In2Ga5As6Sb in Imm2, neutral arsenic vacancy (site 6 of 6), 28-atom supercell
functional: SOGGA
remark: doubtful
total spin moment ms of the cell: 0.419 μB
largest local magnetic moment (spin contribution): 0.039 μB

SrFeGa4 in Pmma, aluminum substituting for gallium (4-fold site), 1 of 16 replaced
functional: r2SCAN
remark: doubtful: a label or description may not fit the structure that was computed
total spin moment ms of the cell: 6.202 μB

Ba2GeP2 in P21/c, B substituting for Ge, 1 in 8
functional: optPBE-vdW
total spin moment ms of the cell: 0.998 μB
largest local magnetic moment (spin contribution): 0.108 μB

MnAl3 in I4/mmm, lead substituting for aluminum (site 1 of 2), 1 of 27 replaced
functional: PBEsol
total spin moment ms of the cell: 16.45 μB
largest local magnetic moment (spin contribution): 1.993 μB

M-type yttrium tantalate, iron substituting for tantalum, 1 of 4 replaced
functional: PBEsol
total spin moment ms of the cell: 3 μB
largest local magnetic moment (spin contribution): 2.061 μB

CrTi2ZrN4 in R3m, phosphorus substituting for nitrogen (next to 3 Cr and 3 Ti), 1 of 16 replaced
functional: HSEsol
total spin moment ms of the cell: 8.99 μB
largest local magnetic moment (spin contribution): 2.500 μB

6H-zinc sulfide, boron substituting for zinc (site 2 of 3), 1 of 18 replaced
functional: PBE0
remark: doubtful: the run may have ended in a false, metastable or unconverged electronic or spin state
total spin moment ms of the cell: 0.000 μB
largest local magnetic moment (spin contribution): 0.000 μB

Ti2SnO6 in P-31m, indium substituting for titanium, 1 of 6 replaced
functional: LDA+U
remark: doubtful: the k-mesh, or the interpolation on it, may be too coarse
total spin moment ms of the cell: 0.929 μB
largest local magnetic moment (spin contribution): 0.062 μB

Sc3In2Al3N8 in P2/m, neutral interstitial nitrogen, 32-atom supercell
functional: PBEsol
remark: doubtful: the moment doesn't fit the electron count, so bands are partly filled on this k-mesh
total spin moment ms of the cell: 0.750 μB
largest local magnetic moment (spin contribution): 0.133 μB

La4Zr3O12 in R-3, Cl substituting for O (4-fold site), 1 in 24
functional: PBEsol
remark: doubtful: the moment doesn't fit the electron count, so bands are partly filled on this k-mesh
total spin moment ms of the cell: 0.785 μB
largest local magnetic moment (spin contribution): 0.084 μB

SiGe in Cm, manganese substituting for silicon (next to 3 Ge and 1 Si), 1 of 18 replaced
functional: mBJ
total spin moment ms of the cell: 3 μB
largest local magnetic moment (spin contribution): 3.235 μB

CsLi2BaBr5 in P4/mmm, sulfur substituting for bromine (6-fold site), 1 of 20 replaced
functional: r2SCAN+D4
total spin moment ms of the cell: 1 μB
largest local magnetic moment (spin contribution): 0.623 μB

α-germanium selenide in Pnma, manganese substituting for germanium, 1 of 16 replaced
functional: LDA
total spin moment ms of the cell: 5 μB
largest local magnetic moment (spin contribution): 4.309 μB

MoPO4 in Cmcm, V substituting for Mo, 1 in 8
functional: r2SCAN
remark: not the ground state
total spin moment ms of the cell: 23 μB
largest local magnetic moment (spin contribution): 1.984 μB

NpCuPO in P4/nmm, neutral oxygen vacancy, 32-atom supercell
functional: HSE06
total spin moment ms of the cell: 25.96 μB
largest local magnetic moment (spin contribution): 2.771 μB

VMoNbS6, neutral sulfur vacancy (next to 1 Nb and 2 V) in a sheet, 27-atom supercell
functional: HISS
total spin moment ms of the cell: 4 μB
largest local magnetic moment (spin contribution): 1.414 μB

WMoSSe3 in Pmm2, antimony substituting for sulfur, 1 of 8 replaced
functional: LDA
remark: doubtful
total spin moment ms of the cell: 0.005 μB
largest local magnetic moment (spin contribution): 0.000 μB

YScAl2N4 in R3m, lead substituting for yttrium, 1 of 4 replaced
functional: r2SCAN
total spin moment ms of the cell: 0.969 μB
largest local magnetic moment (spin contribution): 0.148 μB

CsRbY2Se4 in P-6m2, neutral yttrium vacancy, 32-atom supercell
functional: r2SCAN
remark: doubtful
total spin moment ms of the cell: 1 μB

wurtzite-stannite Cu2MnSiS4, tellurium substituting for sulfur (site 2 of 3), 1 of 16 replaced
functional: LDA
total spin moment ms of the cell: 20 μB
largest local magnetic moment (spin contribution): 4.583 μB

cubic indium germanate, cobalt substituting for indium, 1 of 8 replaced
functional: r2SCAN+rVV10
total spin moment ms of the cell: 4 μB
largest local magnetic moment (spin contribution): 2.980 μB

SnGe4Si7 in P3m1, neutral Si vacancy (site 2 of 7), 36-atom cell
functional: r2SCAN
remark: doubtful: the moment doesn't fit the electron count, so bands are partly filled on this k-mesh
total spin moment ms of the cell: 1.001 μB
largest local magnetic moment (spin contribution): 0.159 μB

β-strontium orthosilicate in P21/c, rubidium substituting for strontium (8-fold site), 1 of 8 replaced
functional: r2SCAN+D3(BJ)
total spin moment ms of the cell: 1 μB
largest local magnetic moment (spin contribution): 0.201 μB

hexagonal lanthanum bromide, oxygen substituting for bromine, O doping level: 8.33%
functional: DD-RSH-CAM
total spin moment ms of the cell: 1 μB
largest local magnetic moment (spin contribution): 0.613 μB